1. GaV2Si3 (No. 43): DFT (PBEsol) (remark: doubtful: the reference from which the result counts may be unsound) energy of mixing from VGa2 and VSi2 in the Fddd structure -14.58 meV/atom